Relaxed structures from a DFT study of interstitial Zn at the As core of the 90° Shockley partial in AlAs (F-43m)

They can include metastable forms and reference structures, such as a clean host or a free molecule. Learned potentials proposed many of the starting structures, and made any amorphous part.

The host after the guest has left (288 Al and 288 As atoms), relaxed in r2SCAN:
576
Lattice="19.6482 -19.728 0.0167 22.0094 19.728 -0.0284 0 0 16.0645" pbc="T T T"
As 20.39 -16.862 0.045
Al 22.7 -16.025 0.04
As 15.661 -13.564 0.018
As 22.608 -13.564 0.026
Al 17.989 -12.739 0.024
Al 24.902 -12.697 0.015
As 17.975 -10.275 0.021
As 10.982 -10.243 0.009
As 24.888 -10.247 0.013
Al 20.301 -9.451 0.02
Al 13.325 -9.425 0.006
Al 27.2 -9.448 0.002
As 20.355 -6.988 0.022
As 27.23 -6.994 0.012
Al 22.677 -6.156 0.02
Al 29.539 -6.211 0.023
Al 8.615 -6.114 0.021
Al 15.728 -6.149 0.014
As 8.523 -3.659 0.031
As 15.865 -3.693 0.011
As 22.825 -3.693 0.023
As 29.597 -3.746 0.017
Al 3.813 -2.851 0.028
Al 18.229 -2.873 0.021
Al 25.155 -2.859 0.02
As 18.594 -0.431 0.016
Al 20.919 0.413 0.018
As 7.613 2.889 -0.003
As 21.183 2.867 0.007
As 14.386 3.015 -0.006
Al 23.508 3.709 0.006
Al 30.599 3.675 0.026
Al 37.753 3.701 -0.012
Al 16.67 3.751 0.007
As 16.741 6.192 0.006
As 23.625 6.168 0.002
As 30.63 6.152 0.001
Al 12.145 6.993 -0.012
Al 19.041 6.981 -0.008
Al 25.949 6.998 0.002
As 12.143 9.436 -0.002
As 25.996 9.461 -0.002
Al 14.458 10.193 0.005
Al 21.367 10.267 -0.014
Al 28.319 10.299 0.001
As 14.445 12.633 0.018
As 28.301 12.761 -0.005
Al 23.635 13.572 -0.009
As 23.515 16.034 -0.012
Al 31.918 -3.056 0.124
As 3.383 -0.41 0.118
Al 1.022 0.408 0.084
Al 7.927 0.415 0.062
Al 13.966 0.615 0.266
As 32.447 -0.644 0.49
Al 11.642 0.612 1.38
As 34.698 -0.651 1.519
As 12.265 -3.573 1.871
Al 35.182 -3.078 1.896
As 10.951 2.938 1.935
As 17.896 12.643 1.941
As 16.895 -16.881 2.048
As 19.137 -13.581 2.036
As 26.052 -13.51 2.005
Al 14.457 -12.77 2.027
Al 21.458 -12.744 2.033
As 14.473 -10.285 2.023
As 21.447 -10.282 2.027
As 28.331 -10.255 2.009
Al 16.81 -9.453 2.03
Al 30.642 -9.493 2.02
Al 9.822 -9.385 2.027
Al 23.758 -9.439 2.027
As 30.643 -7.051 2.031
As 16.867 -6.983 2.035
As 23.813 -6.979 2.027
As 9.844 -6.894 2.026
Al 19.208 -6.162 2.031
Al 26.125 -6.155 2.025
Al 12.198 -6.057 1.962
As 5.035 -3.66 2.036
As 19.357 -3.699 2.038
As 26.257 -3.692 2.033
Al 21.704 -2.859 2.03
Al 28.572 -2.879 2.046
Al 14.71 -2.818 1.999
As 22.07 -0.411 2.021
As 28.915 -0.422 2.034
Al 17.541 0.403 2.045
Al 24.439 0.423 1.997
As 4.212 2.878 2.019
As 17.754 2.864 2.014
As 24.678 2.88 2.003
Al 20.056 3.696 2.015
Al 27.03 3.696 2
Al 34.101 3.652 1.951
Al 6.475 3.769 1.98
Al 13.218 3.796 1.981
As 34.115 6.131 1.969
As 13.281 6.233 2.011
As 20.169 6.154 2.005
As 27.124 6.165 2.003
Al 8.702 7.03 1.97
Al 15.591 6.977 2.014
Al 22.476 6.992 2.007
Al 29.461 6.997 2.015
As 15.607 9.42 2.019
As 22.522 9.453 1.998
As 29.504 9.477 2.007
Al 17.915 10.201 1.981
Al 24.835 10.294 2.003
As 24.815 12.758 1.998
Al 20.173 13.506 1.978
Al 27.134 13.604 2.006
As 20.065 15.964 1.951
Al 22.329 16.842 1.999
Al 19.235 -16.041 2.054
Al 32.96 -6.351 2.065
As 32.951 -3.929 2.122
Al 7.361 -2.781 2.071
As 15.265 -0.422 2.076
Al 4.633 0.433 2.076
Al 39.141 0.399 2.062
As 31.698 2.851 2.072
As 21.864 19.288 2.078
As 7.013 -0.334 2.196
Al 31.199 0.438 2.281
As 11.789 -0.384 3.692
Al 34.525 0.422 3.751
As 36.369 -3.91 3.874
Al 11.206 -2.756 3.94
As 20.426 -16.854 4.046
Al 22.731 -16.013 4.045
As 15.605 -13.659 4.037
As 22.623 -13.554 4.036
Al 17.946 -12.788 4.039
Al 24.926 -12.714 4.029
As 10.98 -10.26 4.031
As 17.959 -10.314 4.033
As 24.907 -10.254 4.03
Al 20.288 -9.47 4.033
Al 13.31 -9.402 4.02
Al 27.213 -9.43 4.022
As 20.355 -7.004 4.032
As 27.254 -6.972 4.032
As 13.341 -6.912 4.003
Al 22.677 -6.156 4.032
Al 29.565 -6.178 4.042
Al 15.703 -6.126 4.038
Al 8.686 -5.995 4.038
As 15.81 -3.66 4.048
As 22.833 -3.695 4.034
As 8.718 -3.48 4.049
Al 3.802 -2.867 4.035
Al 18.196 -2.858 4.035
Al 25.159 -2.851 4.042
As 3.433 -0.416 4.033
As 25.517 -0.401 4.045
Al 1.111 0.422 4.031
Al 20.917 0.415 4.037
As 35.224 2.793 3.951
As 14.309 2.864 3.974
As 21.195 2.87 4.018
As 28.163 2.89 4.041
As 7.549 3.024 4.013
Al 37.661 3.576 4.014
Al 16.609 3.68 4.013
Al 23.52 3.711 4.012
Al 9.85 3.795 3.962
As 16.712 6.138 4.02
As 9.844 6.242 3.969
As 23.638 6.174 4.01
As 30.61 6.165 4.044
Al 12.143 7.022 4.013
Al 19.018 6.954 4.012
Al 25.962 7.013 4.009
Al 32.957 6.981 4
As 19.056 9.408 4
As 12.144 9.461 4.016
As 26.017 9.485 4.007
Al 14.461 10.198 4.037
Al 21.357 10.249 4.006
Al 28.345 10.338 4.013
As 21.328 12.708 3.996
As 28.361 12.823 4.008
Al 16.757 13.391 3.953
Al 23.629 13.55 4.004
As 23.512 16.009 3.999
Al 18.974 16.679 4.015
As 29.663 -3.713 4.056
Al 31.969 -2.925 4.113
As 18.577 -0.415 4.09
Al 14.086 0.391 4.051
Al 27.86 0.443 4.076
Al 30.53 3.697 4.087
As 14.457 12.633 4.058
As 38.207 -0.62 4.245
As 32.291 -0.461 4.274
Al 8.04 0.626 4.284
As 35.954 -0.635 5.399
Al 10.361 0.612 5.395
Al 35.392 -3.034 5.899
As 10.964 2.947 5.948
As 16.929 -16.907 6.033
Al 19.25 -16.033 6.045
As 19.145 -13.575 6.044
As 26.06 -13.503 6.048
Al 14.45 -12.769 6.034
Al 21.465 -12.74 6.043
As 14.469 -10.288 6.022
As 21.449 -10.277 6.04
As 28.356 -10.238 6.024
Al 16.807 -9.462 6.035
Al 9.819 -9.388 6.039
Al 23.76 -9.433 6.032
Al 30.666 -9.449 6.037
As 16.867 -6.996 6.03
As 23.815 -6.972 6.038
As 30.698 -6.994 6.043
As 9.841 -6.898 6.043
Al 19.205 -6.171 6.034
Al 12.192 -6.058 6.03
Al 26.129 -6.145 6.038
As 5.016 -3.691 6.034
As 19.348 -3.712 6.031
As 26.269 -3.682 6.049
As 12.253 -3.571 6.034
Al 21.688 -2.87 6.031
Al 7.328 -2.797 6.04
As 22.029 -0.421 6.034
Al 24.342 0.442 6.021
As 4.205 2.885 6.042
As 17.731 2.858 6.026
As 24.649 2.894 6.031
Al 34.105 3.64 6
Al 13.254 3.729 5.99
Al 20.046 3.682 6.022
Al 26.988 3.736 6.04
Al 6.479 3.772 6.045
As 20.165 6.144 6.021
As 34.114 6.121 6.013
As 13.279 6.183 6.005
As 27.106 6.195 6.03
Al 8.714 7.036 5.987
Al 15.585 6.963 6.029
Al 22.475 6.98 6.019
Al 29.445 7.014 6.048
As 15.609 9.41 6.04
As 22.519 9.441 6.015
As 29.497 9.488 6.029
Al 17.914 10.208 6.012
Al 24.832 10.279 6.017
As 17.899 12.654 5.99
As 24.807 12.741 6.012
Al 20.192 13.486 6.027
Al 27.124 13.582 6.012
As 20.105 15.934 6.043
Al 22.372 16.828 6.024
Al 33.006 -6.209 6.073
As 33.067 -3.733 6.12
Al 28.587 -2.855 6.065
Al 14.668 -2.796 6.074
As 6.747 -0.4 6.116
As 29.002 -0.406 6.114
Al 4.474 0.424 6.08
Al 17.373 0.41 6.083
Al 39.443 0.386 6.117
As 31.705 2.865 6.132
As 22.107 19.293 6.05
As 14.987 -0.35 6.198
Al 31.384 0.431 6.339
As 10.216 -0.398 7.693
Al 36.098 0.412 7.686
Al 10.843 -2.777 7.948
As 35.427 2.801 7.932
As 15.653 -13.575 8.041
Al 24.913 -12.688 8.042
As 17.97 -10.279 8.047
As 24.899 -10.239 8.042
Al 20.296 -9.453 8.047
Al 13.314 -9.435 8.034
Al 27.211 -9.439 8.031
As 13.367 -6.96 8.015
As 20.346 -6.992 8.048
As 27.246 -6.985 8.041
Al 15.719 -6.155 8.04
Al 22.668 -6.158 8.043
As 36.364 -3.845 7.983
As 15.855 -3.698 8.039
As 22.801 -3.698 8.044
Al 18.217 -2.878 8.043
Al 25.12 -2.854 8.035
As 18.575 -0.435 8.038
As 25.421 -0.399 8.035
Al 20.892 0.415 8.028
Al 27.738 0.455 8.01
As 7.614 2.891 8.026
As 21.178 2.867 8.037
As 14.388 3.014 8.025
Al 16.674 3.747 8.038
Al 23.501 3.713 8.04
Al 37.76 3.69 8.003
Al 9.87 3.78 7.962
As 9.844 6.226 7.989
As 16.745 6.19 8.038
As 23.622 6.171 8.036
Al 12.151 6.997 8.011
Al 19.044 6.984 8.032
Al 25.945 7.005 8.043
Al 32.947 6.98 8.026
As 12.153 9.442 8.015
As 19.071 9.434 8.027
As 25.993 9.467 8.034
Al 14.457 10.228 8.04
Al 21.375 10.253 8.032
Al 28.318 10.299 8.041
As 21.352 12.706 8.037
As 28.3 12.762 8.03
Al 16.759 13.442 8.002
Al 23.649 13.558 8.03
As 23.545 16.016 8.035
Al 18.954 16.793 8.037
As 20.417 -16.855 8.059
Al 22.719 -16.015 8.061
As 22.621 -13.554 8.051
Al 17.984 -12.743 8.052
As 10.974 -10.26 8.05
Al 29.558 -6.206 8.05
Al 8.613 -6.112 8.055
As 8.522 -3.656 8.062
As 29.646 -3.75 8.06
Al 3.839 -2.859 8.062
As 38.352 -0.467 8.109
As 3.478 -0.411 8.141
Al 1.159 0.426 8.113
Al 7.926 0.415 8.085
As 28.133 2.895 8.056
Al 30.506 3.69 8.124
As 30.6 6.161 8.069
As 14.451 12.681 8.068
Al 31.953 -3 8.182
Al 13.969 0.613 8.296
As 32.362 -0.582 8.566
Al 11.642 0.614 9.408
As 34.761 -0.596 9.492
As 12.263 -3.572 9.903
Al 35.155 -3.021 9.931
As 16.957 -16.843 10.044
As 26.054 -13.515 10.034
Al 14.456 -12.771 10.05
As 14.467 -10.287 10.048
As 28.336 -10.264 10.035
Al 30.654 -9.514 10.041
As 30.658 -7.08 10.044
Al 26.107 -6.175 10.045
Al 12.196 -6.057 9.992
As 26.207 -3.714 10.04
Al 28.513 -2.916 10.043
Al 14.708 -2.82 10.031
As 28.77 -0.453 10.002
Al 24.295 0.442 10.038
As 10.952 2.94 9.964
As 17.753 2.859 10.047
Al 34.159 3.561 9.977
Al 6.476 3.765 10.011
Al 13.22 3.799 10.011
As 20.17 6.149 10.042
As 34.126 6.067 10.002
As 13.282 6.237 10.039
Al 8.705 7.023 9.998
Al 15.594 6.984 10.042
Al 22.477 6.988 10.048
As 15.61 9.43 10.044
As 22.526 9.447 10.044
Al 17.913 10.23 10.035
Al 24.837 10.294 10.044
As 17.893 12.682 10.026
As 24.822 12.756 10.042
Al 20.181 13.522 10.035
Al 27.139 13.606 10.044
As 20.089 15.981 10.041
Al 22.362 16.845 10.039
Al 19.274 -16.01 10.065
As 19.16 -13.555 10.058
Al 21.475 -12.732 10.058
As 21.448 -10.275 10.054
Al 16.806 -9.455 10.057
Al 9.82 -9.385 10.064
Al 23.757 -9.442 10.053
As 16.858 -6.985 10.062
As 23.797 -6.986 10.05
As 9.842 -6.893 10.06
Al 32.95 -6.294 10.116
Al 19.198 -6.166 10.058
As 5.045 -3.66 10.079
As 19.334 -3.705 10.065
Al 21.673 -2.867 10.052
Al 7.368 -2.78 10.107
As 15.262 -0.424 10.111
As 21.971 -0.414 10.059
Al 4.661 0.437 10.125
Al 17.54 0.398 10.08
Al 39.385 0.446 10.093
As 31.716 2.786 10.12
As 4.211 2.878 10.052
As 24.647 2.889 10.055
Al 20.054 3.691 10.051
Al 26.997 3.721 10.073
As 27.109 6.184 10.057
Al 29.451 6.998 10.082
As 29.501 9.478 10.053
As 22.036 19.301 10.069
As 32.91 -3.852 10.222
As 7.034 -0.331 10.235
Al 31.032 0.401 10.392
As 11.78 -0.378 11.726
Al 35.758 0.411 11.739
Al 27.185 -9.489 12.048
Al 13.312 -9.402 12.049
As 13.341 -6.912 12.033
Al 29.505 -6.335 12.049
As 29.495 -3.915 12.032
As 36.289 -3.755 11.979
Al 25.112 -2.873 12.048
Al 11.207 -2.753 11.975
As 25.386 -0.416 12.046
As 38.134 -0.427 11.985
Al 27.687 0.424 11.983
As 35.431 2.849 11.963
As 14.306 2.866 12.007
As 7.546 3.022 12.048
Al 16.607 3.677 12.045
Al 37.773 3.699 12.011
Al 9.849 3.792 11.995
As 16.711 6.137 12.047
As 9.844 6.238 12.002
Al 12.144 7.019 12.045
Al 19.016 6.954 12.046
Al 32.973 6.963 12.02
As 19.058 9.41 12.037
As 12.146 9.457 12.05
Al 21.357 10.254 12.046
As 21.333 12.714 12.042
As 28.364 12.829 12.047
Al 16.727 13.505 12.014
Al 23.633 13.558 12.045
As 23.52 16.016 12.048
Al 18.896 16.846 12.003
As 20.422 -16.849 12.08
Al 22.727 -16.018 12.081
As 15.661 -13.568 12.056
As 22.616 -13.563 12.068
Al 17.991 -12.742 12.065
Al 24.916 -12.737 12.059
As 10.985 -10.272 12.056
As 17.975 -10.28 12.062
As 24.88 -10.285 12.059
Al 20.299 -9.456 12.062
As 20.349 -6.996 12.061
As 27.189 -7.049 12.053
Al 22.666 -6.162 12.058
Al 15.703 -6.127 12.07
Al 8.688 -5.991 12.073
As 15.808 -3.661 12.083
As 22.796 -3.704 12.057
As 8.719 -3.476 12.088
Al 3.809 -2.863 12.078
Al 18.193 -2.861 12.074
As 3.453 -0.412 12.085
As 18.56 -0.418 12.138
Al 1.138 0.43 12.085
Al 14.082 0.392 12.086
Al 20.893 0.413 12.099
As 21.185 2.865 12.061
As 28.185 2.855 12.071
Al 30.595 3.636 12.132
Al 23.505 3.714 12.062
As 30.628 6.122 12.088
As 23.633 6.175 12.055
Al 25.954 7.023 12.059
As 26.017 9.492 12.051
Al 14.464 10.202 12.058
Al 28.345 10.346 12.053
As 14.458 12.64 12.08
Al 31.71 -3.043 12.226
Al 8.03 0.625 12.334
As 31.178 -0.626 12.718
Al 10.357 0.61 13.441
As 28.911 -0.603 13.84
As 34.82 -0.47 13.786
Al 28.479 -3.025 14.033
Al 35.133 -2.94 13.97
Al 39.287 0.423 14.02
As 10.962 2.947 13.983
Al 13.251 3.73 14.024
Al 34.247 3.704 14.014
As 13.275 6.184 14.042
As 34.18 6.169 14.027
Al 8.701 7.012 14.023
As 22.52 9.442 14.049
Al 17.906 10.224 14.034
As 17.885 12.679 14.008
Al 20.165 13.541 14.034
Al 27.124 13.588 14.049
As 20.05 16.007 14.016
Al 22.333 16.856 14.041
As 21.987 19.313 14.046
As 16.926 -16.854 14.067
Al 19.253 -16.028 14.085
As 19.148 -13.568 14.079
As 26.046 -13.518 14.085
Al 14.499 -12.722 14.064
Al 21.465 -12.744 14.077
As 14.489 -10.252 14.056
As 21.439 -10.285 14.074
As 28.331 -10.27 14.059
Al 23.747 -9.455 14.065
Al 30.642 -9.499 14.077
Al 9.824 -9.388 14.062
Al 16.826 -9.441 14.07
As 30.642 -7.059 14.081
As 16.877 -6.98 14.066
As 23.781 -7 14.069
As 9.844 -6.898 14.073
Al 32.95 -6.314 14.096
Al 19.214 -6.163 14.073
Al 26.092 -6.205 14.065
Al 12.196 -6.058 14.063
As 32.926 -3.876 14.138
As 26.171 -3.752 14.064
As 5.013 -3.686 14.077
As 19.356 -3.706 14.071
As 12.255 -3.57 14.068
Al 21.697 -2.869 14.076
Al 7.326 -2.794 14.082
Al 14.671 -2.796 14.111
As 22.043 -0.422 14.088
Al 4.451 0.421 14.143
Al 17.37 0.41 14.131
Al 24.361 0.438 14.079
As 31.918 2.846 14.139
As 4.192 2.881 14.085
As 17.725 2.858 14.063
As 24.662 2.889 14.066
Al 20.04 3.679 14.062
Al 27.008 3.716 14.054
Al 6.469 3.761 14.083
As 20.163 6.139 14.052
As 27.116 6.18 14.06
Al 15.584 6.959 14.056
Al 22.47 6.982 14.057
Al 29.454 7.008 14.069
As 15.608 9.405 14.061
As 29.503 9.484 14.057
Al 24.83 10.286 14.055
As 24.808 12.747 14.051
As 6.731 -0.398 14.172
As 14.984 -0.349 14.236
Al 32.603 0.462 14.343
As 10.215 -0.401 15.735
Al 35.929 0.432 15.778
As 36.298 -3.822 15.947
Al 10.844 -2.78 15.983
As 38.206 -0.456 16.043
As 25.595 -0.412 16.022
Al 27.978 0.433 16.014
As 28.22 2.879 16.035
As 35.423 2.853 16.023
Al 9.868 3.778 15.999
As 9.839 6.222 16.028
Al 32.966 7.002 16.03
As 19.072 9.428 16.038
As 21.337 12.725 16.036
Al 16.73 13.454 16.009
Al 18.888 16.807 16.02
As 13.375 -6.952 16.051
